First-principles data

We ran WC on TiRuPtCu (Pmmm) and found that its formation energy is -0.48 eV/atom.
We ran PBEsol on SnSi₆C (Cm) and found that its formation energy is 0.19 eV/atom.
We ran r2SCAN on Ga₅PBi₃Sb (R3m) and found that its formation energy is -0.09 eV/atom.
When MoAl₃ (P6₃/mmc) is calculated with PBEsol, the formation energy is -0.14 eV/atom.
We ran LDA on Ba₂CuO₄ (I4/mmm) and found that its formation energy is -2.14 eV/atom.
When Ag₄Li₂InGa (P4/mmm) is calculated with PET-OMat-S (machine-learned potential), the formation energy is -0.24 eV/atom.
When ScZrRh₆ (P4/mmm) is calculated with PET-OMat-S (machine-learned potential), the formation energy is -0.65 eV/atom.
We ran PBEsol on Ga₅AlP₂Sb₄ (P3m1) and found that its formation energy is -0.15 eV/atom.
When Rb2ScInIBr5 (P1) is calculated with r2SCAN, the formation energy is -1.81 eV/atom.
When In₂GaAlSbAs₂P (Cm) is calculated with PBEsol, the formation energy is -0.21 eV/atom.
When Li₂SrI₄ (C2/m) is calculated with SCAN (remark: doubtful: it includes the strain energy of another functional's geometry), the formation energy is -1.74 eV/atom.
When La2NiGa3 (Pmm2) is calculated with r2SCAN+rVV10, the formation energy is -0.64 eV/atom.
We ran rVV10 on PdSe₂Br₂Cl₄ (P1̄) and found that its formation energy is -0.50 eV/atom.
When Al₂LaZn₃ (P6/mmm) is calculated with HSE06 (remark: doubtful: it includes the strain energy of another functional's geometry), the formation energy is -0.29 eV/atom.
We ran PBEsol on Na₂Li₂Cl₃Br (P4/mmm) and found that its formation energy is -1.78 eV/atom.
In the lab, WMnO4 (monoclinic, P2/c) shows a formation enthalpy of -1305 kJ/mol (298 K). We ran r2SCAN on WMnO4 (Cmmm) and found that its formation energy is -2.19 eV/atom.
When BaAgZnIn (R3m) is calculated with LDA (remark: doubtful: it includes the strain energy of another functional's geometry), the formation energy is -0.23 eV/atom.
When ScCdPd4 (F-43m) is calculated with optB88-vdW (remark: doubtful: it includes the strain energy of another functional's geometry), the formation energy is -0.57 eV/atom.
We ran r2SCAN on Ca2AsP7 (P1) and found that its formation energy is -0.57 eV/atom.
We ran HSE06 on TiHfNbC₃ (Imm2) and found that its formation energy is -0.92 eV/atom.
We ran PBEsol on Ta2V4C3N3 (P3m1) (remark: doubtful: two programs disagree under PBEsol) and found that its formation energy is -0.81 eV/atom.
When YScGa₂N₄ (P4mm) is calculated with LDA (remark: doubtful: it includes the strain energy of another functional's geometry), the formation energy is -1.39 eV/atom.
We ran PBEsol+D3(BJ) on Cd₄ZnSeTe₄ (R3m) (remark: doubtful: it includes the strain energy of another functional's geometry) and found that its formation energy is -0.29 eV/atom.
We ran r2SCAN on LaZnAl (Imm2) and found that its formation energy is -0.48 eV/atom.